{"compound": "O4 Y2 Zn1", "space_group": "#12", "system": "holes", "method": "r2SCAN + spin-orbit coupling", "Seebeck coefficient at 300 K (doping 1e+18 per cm³) [μV/K]": 600, "Seebeck coefficient at 300 K (doping 1e+19 per cm³) [μV/K]": 402, "Seebeck coefficient at 300 K (doping 1e+20 per cm³) [μV/K]": 210, "Seebeck coefficient at 300 K (doping 1e+21 per cm³) [μV/K]": 58}
{"compound": "Sn1 Te4 Y2", "space_group": "#12", "method": "r2SCAN+rVV10", "isochoric specific heat at 298 K [J/(g K)]": 0.212}
{"compound": "Ba1 Ca2 O1 Sb2 Sr1", "space_group": "#107", "method": "r2SCAN+rVV10", "vibrational free energy (50 K) [meV/atom]": 27, "vibrational free energy (100 K) [meV/atom]": 22, "vibrational free energy (200 K) [meV/atom]": 0.0, "vibrational free energy (298 K) [meV/atom]": -33, "vibrational free energy (600 K) [meV/atom]": -178, "vibrational free energy (1000 K) [meV/atom]": -430}
{"compound": "I-Cu2WS4", "method": "r2SCAN+rVV10 and r2SCAN", "remark": "signs depend on the cell's orientation", "piezoelectric strain coefficient (d14) [pC/N]": -3.3, "piezoelectric strain coefficient (d36) [pC/N]": 1.2}
{"compound": "Ba3Sr2CaTe6", "space_group": "C2/m", "system": "holes", "method": "HSE06 + spin-orbit coupling", "Seebeck coefficient at 600 K (doping 1e+18 per cm³) [μV/K]": 556, "Seebeck coefficient at 600 K (doping 1e+19 per cm³) [μV/K]": 360, "Seebeck coefficient at 600 K (doping 1e+20 per cm³) [μV/K]": 177, "Seebeck coefficient at 600 K (doping 1e+21 per cm³) [μV/K]": 51}
{"compound": "Ag1 Ge1 S7 Y3", "space_group": "#173", "method": "r²SCAN", "rms displacement at 298 K (S, c) [Å]": 0.094, "rms displacement at 298 K (S, perpendicular to c) [Å]": 0.091}
{"compound": "C6H12Li2O12S2", "space_group": "P-1", "system": "holes", "method": "HSE06 + spin-orbit coupling", "remark": "The holes are so heavy that they may hop rather than move in bands, which the calculation assumes", "highest power factor over relaxation time (300 K) [×10¹⁰ W/(m K² s)]": 4.7, "highest power factor over relaxation time (600 K) [×10¹⁰ W/(m K² s)]": 2.9, "highest power factor over relaxation time (900 K) [×10¹⁰ W/(m K² s)]": 2.0}
{"compound": "ZnInON", "space_group": "Pca21", "system": "at 300 K", "method": "r²SCAN", "lattice thermal conductivity within one 100 nm grain (a) [W/(m K)]": 11, "lattice thermal conductivity within one 100 nm grain (b) [W/(m K)]": 10, "lattice thermal conductivity within one 100 nm grain (c) [W/(m K)]": 14}
{"compound": "Ca2 O8 Sr1 V2", "space_group": "#148", "method": "r²SCAN", "highest phonon frequency [cm-1]": 975, "highest longitudinal phonon frequency at gamma [cm-1]": 975, "mean phonon frequency [cm-1]": 364, "Debye temperature of the mean phonon frequency [K]": 699, "widest phonon gap [cm-1]": 327, "zero point energy [meV/atom]": 67.8}
{"compound": "Cu2 S4 Ta1 Tl1", "space_group": "#40", "system": "holes", "method": "r2SCAN + spin-orbit coupling", "Seebeck coefficient at 600 K (doping 1e+18 per cm³) [μV/K]": 730, "Seebeck coefficient at 600 K (doping 1e+19 per cm³) [μV/K]": 532, "Seebeck coefficient at 600 K (doping 1e+20 per cm³) [μV/K]": 335, "Seebeck coefficient at 600 K (doping 1e+21 per cm³) [μV/K]": 146}
{"compound": "Al1 O4 Ta1", "space_group": "#88", "method": "r²SCAN", "rms displacement at 298 K (Al, c) [Å]": 0.078, "rms displacement at 298 K (Al, perpendicular to c) [Å]": 0.058, "rms displacement at 298 K (Ta, c) [Å]": 0.049, "rms displacement at 298 K (Ta, perpendicular to c) [Å]": 0.055, "rms displacement at 298 K (O, c) [Å]": 0.069, "rms displacement at 298 K (O, perpendicular to c) [Å]": 0.071}
{"compound": "Ag2 Se3 Si1", "space_group": "#9", "system": "conduction-band electrons", "method": "r2SCAN + spin-orbit coupling", "Seebeck coefficient at 300 K (doping 1e+18 per cm³) [μV/K]": -304, "Seebeck coefficient at 300 K (doping 1e+19 per cm³) [μV/K]": -129, "Seebeck coefficient at 300 K (doping 1e+20 per cm³) [μV/K]": -34}
{"compound": "Ag2Te", "space_group": "P212121", "method": "r2SCAN + spin-orbit coupling", "remark": "The undoped crystal's own electrons and holes change the coefficient by 10 μV/K or more up to 10²⁰ per cm³ at 300 K, up to 10²⁰ at 600 K and up to 10²⁰ at 900 K, and the second set's often at heavier doping and lower temperature too. Those values, of which some even have their sign reversed, hang on the overlap, and on giving electrons and holes the same relaxation time. r2SCAN can close a real gap. HSE06 gives these bands no gap", "undoped Seebeck coefficient with scattering by density of states (300 K) [μV/K]": -37, "undoped Seebeck coefficient with scattering by density of states (600 K) [μV/K]": -55, "undoped Seebeck coefficient with scattering by density of states (900 K) [μV/K]": -57}
{"compound": "Al1 In1 O3", "space_group": "#62", "method": "r²SCAN", "nearest neighbours (Al–O) [Å]": 1.91, "nearest neighbours (In–O) [Å]": 2.12}
{"compound": "Ag2MgSiSe3S", "space_group": "Cm", "method": "r²SCAN", "remark": "signs depend on the cell's orientation", "piezoelectric strain coefficient (d31) [pC/N]": -6.8, "piezoelectric strain coefficient (d32) [pC/N]": 6.8, "piezoelectric strain coefficient (d33) [pC/N]": 0.5, "piezoelectric strain coefficient (d35) [pC/N]": 0.3}
{"compound": "Hg-1223 (Ba2Ca2Cu3HgO8)", "method": "r²SCAN", "mean phonon frequency (Ba) [cm-1]": 108, "mean phonon frequency (Ca) [cm-1]": 213, "mean phonon frequency (Cu) [cm-1]": 223, "mean phonon frequency (Hg) [cm-1]": 84, "mean phonon frequency (O) [cm-1]": 354}